Calculated properties

When the elementary step CH3CCH2* + * → CH3CCH* + H* on Ni2Al3(10-11) with Al termination is calculated with r2SCAN+rVV10//rev-vdW-DF2 (remark: not checked against measurements), the reaction energy with each species adsorbed separately is -0.32 eV.